According to r2SCAN+rVV10, RbMo3O9 (space group C2/m) has a shear elastic modulus of 36 GPa and an elastic modulus (E) of 87 GPa. At the r2SCAN, on the structure from r2SCAN+rVV10, of the electrons alone level, PbAgI3 (space group R-3, #148) shows a n (r²SCAN) of 2.351 and a Δn (r2SCAN) of 0.273. At the r2SCAN+rVV10 level, YH2Br (space group P21/m, #11) shows a formation energy from the elements of -1.18 eV per atom. At the optB86b-vdW level, BiTeBr (space group P3m1) shows a magnetic moment of 0.00 μB/atom. At the r2SCAN+rVV10 level, Cr2CaSrO4 (space group P4/mmm, #123) shows a formation energy from the elements of -2.61 eV per atom. At the r2SCAN+U level, sodium manganese trifluoride (space group Cmcm, #63) shows a highest magnetic moment on any atom of 4.24 Bohr magnetons, a magnetization of 0.00 T and a ferromagnetic stabilization energy relative to the lowest competing magnetic order of -6 meV per magnetic atom. At the a test of r2SCAN+U's magnetic order (no splitting calculated) level, FeMnF6 (space group P21/c, #14) shows a mean altermagnetic spin-splitting energy calculated with the HSE06 hybrid functional of 0.000 eV. According to r²SCAN, Mg(BF4)Br (space group C2/c) has a formation energy from the elements of -2.93 eV per atom.